Simulation summary

* PdAu2Sn4 (R-3m): DFT-r2SCAN mean atomic volume 23.0 Å³ per atom